DFT results

HSE run on In3AlSbP2As (Ima2), +1% biaxial strain in the (001) plane finished: computed E_gap = 0.7 eV
r2SCAN-L run on TaLa₂MgO₆ (R3̄), -3% biaxial strain in the (11-20) plane finished: computed E_gap = 0.0 eV
GGA-PBEsol run on Ti6In6P2N (C2/m) finished: computed E_gap = 0.0 eV
HSE run on MgPb₂STeSe (Cm) finished: computed E_gap = 0.8 eV